Computed values

VRu₃Te₆ (R3̄) by AM05 (remark: doubtful: it includes the strain energy of another functional's geometry) → energy of mixing from Ru2Te3 and V2Te3 in the R-3 structure -77.29 meV/atom
TlCrO₂Cl₂ (Pmm2), atomically thin sheet, 1-layer by rVV10 (remark: doubtful) → ionization energy 6.3 eV